Calculated properties

a-Si₃N₄ with an areal density of 4.3 per nm² for NH₂ and 4.3 per nm² for NH, inhibitor layer of benzotriazole (bound by benzotriazole + NH2* → C6H4N3* + NH3), A = 1.16 nm², θ = 0.9 molecules nm⁻²; r²SCAN+rVV10 (remark: one patch of a glass that a learned potential made; the slab has a lower form); θ_vdW 0.25; maximum pinhole diameter 9.0 Å; average elevation of the molecules' outermost atoms above the surface 4.6 Å